Simulation summary

Ru/Au(111) (single adatom, 3% biaxial tensile strain) by transition-state theory on PBEsol with r²SCAN+rVV10's prefactor (remark: not checked against measurements; the adatom is metastable, as it's lower once it enters or rearranges the surface; probably depends on the cell's size; the prefactor is assumed, and may be tenfold off) -> per-path rate constant for adatom exchange with a surface atom at 25 °C 5e+07 s⁻¹, per-path rate constant for adatom exchange with a surface atom at 100 °C 4.5e+08 s⁻¹, per-path rate constant for adatom exchange with a surface atom at 250 °C 5.4e+09 s⁻¹, per-path rate constant for adatom exchange with a surface atom at 400 °C 2.2e+10 s⁻¹
Ti/Cu(110) (single adatom, 3% biaxial compression) by transition-state theory on RPBE with r²SCAN+rVV10's prefactor (remark: not checked against measurements; the adatom is metastable, as it's lower once it enters or rearranges the surface; the prefactor is assumed, and may be tenfold off; only a scale, as the barrier is under 3 kT) -> per-path rate constant for adatom exchange with a surface atom at 100 °C 1.9e+11 s⁻¹, per-path rate constant for adatom exchange with a surface atom at 250 °C 4e+11 s⁻¹, per-path rate constant for adatom exchange with a surface atom at 400 °C 6.1e+11 s⁻¹